Computed values

formula	system	method	remark	Gibbs energy of the second transition state relative to the separated reactants (Y-F forms, 25 °C) [kJ/mol]	Gibbs energy of the second intermediate relative to the separated reactants (with the bond whole and a new group other than water on the metal, 25 °C) [kJ/mol]	Gibbs energy of the third transition state relative to the separated reactants (Y-O forms and Y-O breaks, 25 °C) [kJ/mol]
cleavage of the Y–O bond by aqueous HF2⁻ in the Y(OH)F(H2O)-OY(OH)2(H2O) cluster model of Y2O3	explicit solvation by 3 further H2O, 1 mol dm⁻³ etchant, mechanism in which the metal first coordinates the new ligand	r²SCAN-D4/SMD//B3LYP-D4	this method missed its lab check; includes the metal's uptake of water; the metal may hold too few waters; forms with a further bridge, which can be much lower, were left out	-104.5	-147.1	-100.0